DFT results

At the DFT (LDA) level, NbTiZr2HfN5 (space group Imm2) shows a density of states within about 0.4 eV of the Fermi level of 0.392 states/eV per atom.
According to PBE+D3(BJ), HfSTe (space group P3m1) has a density of states within about 0.4 eV of the Fermi level of 0.210 states/eV per atom.
At the DFT-r2SCAN level, Zr substituting for Nb in ScTaNb2Re2 (space group Imm2) (8.33% Zr) shows a density of states within about 0.4 eV of the Fermi level of 0.490 states/eV per atom.
At the DFT-PBEsol level, substitutional silicon on the phosphorus site in ordered InP0.5Sb0.5 (space group R3m) (x_Si = 25%) shows a density of states within about 0.4 eV of the Fermi level of 0.188 states/eV per atom.
According to DFT-PBE, a neutral Au-on-Al antisite (site 2 of 3) in BaTaAu4Al4 (space group P4mm) (30-atom cell) has a density of states within about 0.4 eV of the Fermi level of 0.497 states/eV per atom.
At the DFT-r2SCAN level, a neutral Th vacancy in ThSiS (space group I4/mmm) (30-atom cell) shows a density of states within about 0.4 eV of the Fermi level of 0.264 states/eV per atom.
According to DFT-PBE, MoTaSe2Te2 (space group P-6m2) (remark: doubtful) has a density of states within about 0.4 eV of the Fermi level of 0.515 states/eV per atom.
According to DFT-r2SCAN, substitutional calcium on the strontium site in PtSrAs (space group P6_3/mmc) (x_Ca = 25%) (remark: doubtful) has a density of states within about 0.4 eV of the Fermi level of 0.517 states/eV per atom.
According to DFT-r2SCAN, Ta substituting for Zr in cubic CoZrF6 (space group Fm-3m) (1 in 4) (remark: doubtful: the cells may be in different spin or electronic states, so their differences needn't come from the stated change) has a density of states within about 0.4 eV of the Fermi level of 0.280 states/eV per atom.
According to DFT-PBEsol, the neutral silicon vacancy in Sc5Si3 (space group P6_3/mcm) (32-atom supercell) has a density of states within about 0.4 eV of the Fermi level of 0.784 states/eV per atom.
At the rev-vdW-DF2 level, substitutional arsenic on the sulfur site in 2H-TaS2 (substituted fraction x = 1/16) shows a density of states within about 0.4 eV of the Fermi level of 0.647 states/eV per atom.
At the DFT-r2SCAN level, In6N5P (space group P3m1) shows a density of states within about 0.4 eV of the Fermi level of 0.059 states/eV per atom.
According to DFT-PBEsol, the neutral tellurium vacancy (next to 1 Mo and 2 Re) in ReMoS2Te2 (space group Imm2) (24-atom supercell) has a density of states within about 0.4 eV of the Fermi level of 0.394 states/eV per atom.
According to rev-vdW-DF2, substitutional bismuth on the titanium site (site 1 of 3) in Ti3NbO8 (space group Pmm2) (substituted fraction x = 1/6) has a density of states within about 0.4 eV of the Fermi level of 0.317 states/eV per atom.
At the DFT-PBE level, the neutral silicon vacancy (site 2 of 6) in ordered Hf0.25Zr0.5Ti0.25Si2 (space group Cm) (24-atom supercell) shows a density of states within about 0.4 eV of the Fermi level of 0.298 states/eV per atom.
At the DFT-PBEsol level, the neutral iridium vacancy in rutile-type IrO2 (24-atom supercell) shows a density of states within about 0.4 eV of the Fermi level of 0.531 states/eV per atom.